[LDA] trigonal BaSi2 [P-3m1], Sc substituting for Ba, 25% Sc: mean density of states in a window of roughly ±0.4 eV centred on EF = 0.336 states/eV per atom
[r2SCAN-L] rubidium potassium palladium fluoride Rb2KPdF6 [I4/m, #87], neutral F self-interstitial, 30-site supercell: mean density of states in a window of roughly ±0.4 eV centred on EF = 0.405 states/eV per atom